PBEsol run on delafossite AgAlO2 [R-3m], -3.6% [0001] uniaxial strain finished: lattice constant a = 2.906 Å, unit-cell parameter c = 17.61 Å, mass density = 6.451 g/cm^3, average nearest-neighbour interatomic distance = 1.938 Å, shortest Al nearest-neighbour distance = 1.911 Å, maximum first-shell Al–neighbour separation r_max = 1.911 Å; vs observed: unstrained AgAlO2 (R-3m): a = 2.89, c = 18.27 Å